{"compound": "Hf2SnSSe5", "space_group": "Cm, No. 8", "method": "r2SCAN+rVV10", "remark": "doubtful: it includes the strain energy of another functional's geometry", "E_f [eV/atom]": -1.18}
{"compound": "CsRb2InBr2Cl2", "space_group": "P2/m, No. 10", "method": "SCAN+rVV10", "E_f [eV/atom]": -1.84}
{"compound": "CsTiO6Cl", "space_group": "P312, No. 149", "system": "+2.4% (0001) biaxial strain", "method": "PET-OMAD-S (machine-learned potential)", "E_strained − E_unstrained [meV atom⁻¹]": 13.01, "⟨σ_∥⟩ (tension positive) [GPa]": 5.549}
{"compound": "Ta2TiCN2", "space_group": "Ama2, No. 40", "method": "r²SCAN", "resistivity ρ at 300 K [μΩ·cm]": 99.3}
{"compound": "BaCaZn", "space_group": "P4/mmm, No. 123", "method": "r²SCAN", "(ρλ)_c [10⁻¹⁶ Ω m²]": 28.89}
{"compound": "PtS2Cl2", "space_group": "C2/m, No. 12", "method": "vdW-DF-cx", "remark": "without LO-TO splitting", "maximum zone-center phonon frequency (no LO-TO splitting) [cm⁻¹]": 436}
{"compound": "YCd2PO6", "space_group": "R-3, No. 148", "method": "HSE06", "remark": "without LO-TO splitting", "maximum zone-center phonon frequency (no LO-TO splitting) [cm⁻¹]": 818}
{"compound": "SrCuYS3", "space_group": "Cmcm, No. 63", "method": "HSE06", "theoretical density [g cm⁻³]": 4.262, "⟨d_NN⟩ [Å]": 2.519, "lattice parameter a [Å]": 3.941, "b [Å]": 13.02, "lattice parameter c [Å]": 10.21, "mean distance between the yttrium site and the 6 closest atoms [Å]": 2.740}
{"compound": "Sc3InGaN5", "space_group": "Imm2", "method": "PBEsol", "Voigt–Reuss–Hill shear modulus [GPa]": 116.9, "E_VRH [GPa]": 294.7, "Poisson's ratio (Hill)": 0.261, "longitudinal wave velocity of the polycrystalline aggregate [km s⁻¹]": 7.878, "polycrystalline shear wave velocity [km s⁻¹]": 4.483}
{"compound": "Co2NiGe2", "space_group": "R3m, No. 160", "method": "r²SCAN", "average volume per atom [Å³/atom]": 11.8}
{"compound": "Cd7SeTe6", "space_group": "R3m, No. 160", "method": "PET-OMAD-S (machine-learned potential)", "K_0 [GPa]": 41}
{"compound": "Mg3Hf2TiIr3Al3", "space_group": "Imm2, No. 44", "system": "+1.5% biaxial (001) strain at constant perpendicular cell length", "method": "r²SCAN", "remark": "without LO-TO splitting", "maximum zone-center phonon frequency (no LO-TO splitting) [cm⁻¹]": 375}